DFT results

At the r2SCAN, from the optical spectrum level, hexagonal Al3ThC3 (P6_3/mmc) shows a plasma frequency of the Drude term of 3.36 eV.
According to r2SCAN+rVV10, from the optical spectrum, rhombohedral Y2LaCa3Se2S3I2 (R3m) has a plasma frequency of the Drude term of 2.86 eV.
At the r2SCAN, from the optical spectrum level, rhombohedral Hf7Sc8ZnN16 (R-3m) shows a plasma frequency of the Drude term of 4.97 eV.
At the r2SCAN, from the optical spectrum level, Li15MgCu8Sn8 (F-43m) shows a plasma frequency of the Drude term of 6.30 eV.
At the r2SCAN, from the optical spectrum level, Mg2Zn (Pnnm) shows a plasma frequency of the Drude term of 6.64 eV.
At the r2SCAN, from the optical spectrum level, cubic Bi4Ba3O12 (Im-3m) shows a plasma frequency of the Drude term of 3.12 eV.
At the r2SCAN, from the optical spectrum level, triclinic Ti11Sc4MgN17 (P1) (wavelength: 633, thickness: 10) shows a plasma frequency of the Drude term of 2.86 eV.
According to r2SCAN, from the optical spectrum, tetragonal Cu2YCaO4 (I4/mmm) has a plasma frequency of the Drude term of 3.89 eV.